First-principles data

tetragonal NaTaSO2 [P4/mmm, No. 123], biaxial ε∥ = +1%, (110) plane by r²SCAN → calculated energy gap 1.66 eV
tetragonal ScAlN2 [P4/mmm, No. 123], applied [100]–[001] shear of +4.5% by r²SCAN → calculated energy gap 0.97 eV
perovskite KMgF3 [Pm-3m], -1.5% uniaxial strain along [110] by GW (G₀W₀@PBE) → calculated energy gap 11.42 eV
trigonal HgSiNP [P3m1, No. 156] by GGA-PBE (remark: doubtful: the gap is so narrow that the bands may be crossed or inverted) → calculated energy gap 0.07 eV